Simulation summary

Compound	Symmetry	Case	Theory	Remark	Result
gas-phase dissociative electron attachment e⁻ + Mo(EtCp)(CO)2(NO) → Mo(CO)2(NO) + EtCp⁻	-	-	r2SCAN-D4//ωB97X-D3(BJ)	not checked against measurements; the double hybrid and the other functionals disagree	thermochemical onset at 0 K 3.22 eV
clean MgO(100) surface	-	surface Mg atom (bonded to 5 O, and to O of the adsorbate; 0.1 Å above the adsorbate-free surface's top heavy atom) beside intact adsorbed EtOH, coverage 0.71 per nm²	PBEsol ΔSCF on r2SCAN+rVV10 geometries	its calibration, in a metal, may not carry over	BE(Mg 2p3/2) relative to E$_{vac}$ of the surface prior to adsorption (single-line experimental calibration) 53.55 eV
non-crystalline Al$_2$O$_3$ with 7.2 surface OH groups per square nanometer	-	reaction [C4H7O2]* + MoCl5 → Cl* + [C4H7O2]MoCl4* at a full inhibitor layer of butanoic acid (bound by nPrCOOH + OH* → C4H7O2* + H2O; 4.5 per nm²), 1.11 nm² cell	optB88-vdW//r2SCAN+rVV10	not checked against measurements; in the adsorbed product the ligand only bridges to the surface; one patch of a glass that a learned potential made; the slab has a lower form	ΔE$_{rxn}$ (separated reactants → adsorbed products) -0.83 eV
diamond cubic Si	-	Ca interstitial defect ($\mathrm{Ca_{i}}$), net spin 0 μB at charge +2 and 1 μB at charge +1	DFT-r2SCAN	depends on the cell's size; such energies were too low in their lab check	vertical photoluminescence energy for electron capture at charge +2 0.21 eV; vertical absorption energy for exciting an electron from the defect at charge +1 to the conduction band 0.24 eV; vertical emission energy for radiative capture of a hole by the defect in charge state +1 0.54 eV; vertical absorption energy for exciting a valence band electron to the defect at charge +2 0.56 eV
BaIrIn2	Cmcm	r2SCAN structure, axes a < c < b	LAK	-	⟨v$_F$⟩ 5.74 ×10⁵ m/s
CuHf$_2$Ge$_4$	Cmcm, #63	r2SCAN structure, axes c < a < b	DFT-HSE06	-	areal ballistic conductance for transport normal to the (111) plane 0.364 ×10¹⁵ S/m²
gas-phase electron-impact dissociative ionization TaBr$_4$ + e⁻ → Br⁺ + TaBr$_3$ + 2e⁻	-	-	CCSD(T)//ωB97X-D3(BJ)	not checked against measurements; a ground state's spin is unsure	thermochemical onset at 0 K 15.45 eV
neutral Cu atom interacting with a neutral Hg atom in vacuum	-	lowest electronic state found, spin-unrestricted	scalar-relativistic r2SCAN	-	⟨S²⟩ at 0.8 Å 0.76; ⟨S²⟩ at 0.9 Å 0.76; ⟨S²⟩ at 1 Å 3.76; ⟨S²⟩ at 1.1 Å 0.76; ⟨S²⟩ at 1.2 Å 0.77; ⟨S²⟩ at 1.3 Å 0.76
W_Si defect 1.6 Å beneath the Ni/Si-terminated (010) surface of NiSi	-	axes b < a < c	rev-vdW-DF2	this method missed its lab check on pure metals; a host atom moved far off its site; metastable, as a structure with a displaced host atom lies lower	E$_f$(W_Si) with respect to solid W and Si 2.11 eV; E$_{segr}$ from a like site at 5.0 Å depth to this site (negative if exothermic) -1.12 eV
the gas-phase reaction TeHCl → TeCl + H	-	-	a collision-limit estimate on PBE0-D3(BJ)	not checked against measurements; spin-orbit coupling is treated only roughly	log10(k∞,max/s⁻¹) at 200 °C -11.7; log10(k∞,max/s⁻¹) at 300 °C -6.9; log10(k∞,max/s⁻¹) at 400 °C -3.6
gas-phase oxidative addition WCp2 + Si2H6 → W(SiH3)2Cp2	-	-	PBE0-D3(BJ)//ωB97X-D3(BJ)	the same calculation in ωB97M-V missed its lab check on transition metals' reaction enthalpies; strong spin-orbit coupling is left out	heat of reaction ΔH at 298 K -226.7 kJ/mol
gallium-doped wurtzite Al$_{0.75}$Sc$_{0.25}$N (16.7% of cation sites)	-	(0001) film at +2% biaxial strain, one quasi-random Al28Sc12Ga8N48 cell	DFT-PBEsol	the same calculation in HSE06 missed its lab check	calculated band gap (counting any defect levels) 3.05 eV
Ca/Hf co-substituted wurtzite AlN with cation-site fractions of 16.7% Ca and 16.7% Hf	-	(0001) film at 0% biaxial strain, one quasi-random Al32Ca8Hf8N48 cell	r2SCAN+rVV10	this method missed its lab check	square of the thickness-mode electromechanical coupling factor k$_t$ 10.9 %
freestanding HfO$_2$ membrane with (111) faces and 6 cation layers, derived from the polar oIII polymorph (Pca2_1)	-	polar axis c, 1×2 cell, with 2 × (OH⁻ added on the positive face and H⁺ added on the negative face) per 90 Å² cell	r2SCAN+rVV10	not checked against measurements	avg. OH–cation bond length (CN 2, negative polar face) 2.19 Å; average QTAIM charge of OH with 2 cation neighbors at the surface with negative polarization charge -0.70 e
gas-phase dissociation AlH2(iBu) → AlH(iBu) + H	-	-	r2SCAN-D4//ωB97X-D3(BJ)	not checked against measurements	ΔE$_{diss}$(0 K) 3.40 eV
amorphous InGaZnO4	-	O atom (bonded to 1 In and 3 Zn; 3.75 Å from the defect) at an O vacancy holding two H (charge +2; as one H on metal and a hydroxyl; the missing O was bonded to 1 Ga and 3 Zn; nearest metals Zn at 1.8 Å, Zn at 1.9 Å, Zn at 2.7 Å, Ga at 3.1 Å and In at 3.4 Å)	HSE06 on r2SCAN geometries	such values missed their lab check; a learned potential made the glass	electric quadrupole coupling constant C_Q of the O-17 nucleus 2.82 MHz